Computed values

According to HSE06+D3(BJ)//r2SCAN+rVV10, Ag2 supported on trimethylsilylated α-cristobalite SiO2(101) with OSiMe3 and OH surface densities of 2.4 and 2.4 nm⁻², respectively (without surface reaction) (remark: the same calculation in r2SCAN+rVV10 missed its lab check; may include a change of the surface itself; an atom lies within the surface; the flat form isn't level) has an energy of the heaped or upright form relative to the flat-lying form of -0.04 eV. According to PBEsol, zinc cluster (n = 5) on a monolayer MoTe2 support (without surface reaction) (remark: the same calculation in r2SCAN+rVV10 missed its lab check) has an energy of the heaped or upright form relative to the flat-lying form of 0.19 eV. At the RPBE level, a supported Pd_5 cluster on bare NiAl(110) (without surface reaction) (remark: the same calculation in r2SCAN+rVV10 missed its lab check) shows an energy of the heaped or upright form relative to the flat-lying form of 1.02 eV. At the PBEsol level, In_4/1T-PtSe2 (monolayer) (without surface reaction) (remark: the same calculation in r2SCAN+rVV10 missed its lab check) shows an energy of the heaped or upright form relative to the flat-lying form of 0.55 eV.